With a collision-limit estimate on ωB97M(2)//PBE0-D3(BJ) with Lindemann falloff, we obtain for the gas-phase reaction AlH(N(CH3)2)2 → AlH(N(CH3)2) + N(CH3)2 (remark: not checked against measurements) a decadic logarithm of the maximum rate coefficient in s⁻¹ at 300 °C in 100 Pa of N$_{2}$ of -15.5.
With a collision-limit estimate on PBE0-D3(BJ) with Lindemann falloff, we obtain for the gas-phase reaction CHCCHCCF2 → CHCCHCCF + F (remark: not checked against measurements) a decadic logarithm of the maximum rate coefficient in s⁻¹ at 300 °C in 100 Pa of N$_{2}$ of -22.7.